Task: estimate the r²SCAN result for a (100) film of TiPt8 (about 8 Å thick).
Answer: work function 5.34 eV

Q: What does MACE-MPA-0 (machine-learned potential) give for Ga2NiIr2Ti3Si (Amm2)?
A: The bulk modulus is 148 GPa.

Task: estimate the LAK result for Al2Si2O7 (P21/c).
Answer: calculated smallest direct gap 6.200 eV

Q: What does PET-OMAD-S (machine-learned potential) give for the Pd3Pt3Mo(0001) surface (P63/m) (4.5 Å slab)?
A: The surface energy is 1.85 J/m2.

Task: estimate the HSE06 result for the Ta2Mn2O7(110) surface (C2/m) (10.5 Å slab) (remark: not the ground state).
Answer: ionization energy 7.04 eV

Task: estimate the HSE06 result for the ZnSc3N(110) surface (Cmcm) (12.5 Å slab) (remark: doubtful: it includes the strain energy of another functional's geometry).
Answer: surface energy 1.44 J/m2

Task: estimate the HSE06 result for the Al4GaAs2Sb3(010) surface (Cm) (4.2 Å slab).
Answer: mean distance to the nearest neighbour 2.487 Å, distance between the film's outermost nuclei 2.994 Å and shortest distance between two atoms 2.392 Å

Q: What does PBEsol+DMFT give for AlAgCo2 (P-6m2)?
A: The largest lasting moment of a d shell in the paramagnet is 0.491 μB and the largest instantaneous moment of a d shell is 1.494 μB.

Q: What does rev-vdW-DF2 give for a neutral C vacancy (site 3 of 3) in TaNbCN (P3m1) (48-atom cell, from the pure elements) (remark: doubtful: it includes the strain energy of another functional's geometry)?
A: The defect formation energy is 1.34 eV.

Q: What does SCAN+rVV10 give for a V_Se⁰ center (site 1 of 4) in Pt3SnSe8 (P-3m1) (36-atom simulation cell)?
A: The density of states within about 0.4 eV of the Fermi level is 0.199 states/eV per atom.

Q: What does r2SCAN+SOC give for an Ar_i⁰ center in Au5Ba2Ge3 (P-4m2) (30-atom simulation cell)?
A: The density of states within about 0.4 eV of the Fermi level is 0.318 states/eV per atom.

Q: What does vdW-DF2 give for Rb2GeClI3 (Immm)?
A: The elastic Debye temperature is 119.2 K.

Task: estimate the r²SCAN result for Mg substituting for Ga in InGa2As2Sb (I-4m2) (1 in 10) (remark: doubtful).
Answer: substitution energy 0.06 eV

Q: What does SevenNet-0 (machine-learned potential) give for Y3Cu4SiGe3 (Imm2)?
A: The volume is 17.6 Å³/atom.

Q: What does LDA give for Ni4Co2FeMn (P4/mmm)?
A: The density of states within about 0.4 eV of the Fermi level is 1.198 states/eV per atom, the spin polarisation near the Fermi level is -15.51 % and the largest spin moment on one atom is 2.949 μB.

Q: What does vdW-DF2 give for In4IrCa (Pmma)?
A: The volume is 26.3 Å³/atom.